DFT results

1. Ag2LiSbS4 [I-4, #82]: r2SCAN lattice constant a 5.777 Å, lattice constant c 11.17 Å
2. PdMnYSi2(100) [I-4m2, #119], 4.0 Å thick film: PBEsol net moment 0.68 μB per atom
3. Mg3Zr2 [R-3m], Cd substituting for Mg (next to 9 Mg and 3 Zr), 16.7% Cd: HISS density of states within about 0.4 eV of the Fermi level 0.453 states/eV per atom
4. dihafnium silicide [I4/mcm, #140], substitutional platinum on the hafnium site (Pt_Hf), substitution level 1/16: PBEsol density of states within about 0.4 eV of the Fermi level 0.555 states/eV per atom
5. Al3Ga2PAs4 [Imm2, #44], neutral gallium vacancy (V_Ga) (next to 4 As), 30-site supercell: LDA calculated widest gap near the Fermi level 1.134 eV, calculated gap between filled and empty levels 0.000 eV
6. Ga5P2AsSb2 [C2, #5], neutral antisite gallium on the antimony sublattice (Ga_Sb) (site 2 of 2), 30-site supercell: HSE06 calculated widest gap near the Fermi level 0.453 eV, calculated gap between filled and empty levels 0.000 eV
7. NiIrSe4 [C2/m, #12], sheet, 1-layer: HSE06+D3(BJ) work function 5.59 eV
8. W3Ta5 [R32, #155]: PET-OMAD-S (machine-learned potential) shear modulus (Hill average) 86.36 GPa, Young's modulus (Hill average) 229.4 GPa, highest zone-centre vibration of the computed cell 219.8 cm⁻¹, energy of mixing from W and Ta in the Pm-3n structure -10.93 meV/atom, Poisson's ratio (Hill average) 0.328, longitudinal speed of sound in a polycrystal 4.378 km/s